formula & symmetry & theory & E_form [eV atom⁻¹] \\
\hline
RbMgAlP2 & P21/c & r2SCAN meta-GGA & -0.81 \\